Simulation summary

formula, symmetry, method, remark, enthalpy of formation [eV per atom]
ordered Sr0.5Ca0.5SO4, #148, HSE06, doubtful: it includes the strain energy of another functional's geometry, -2.34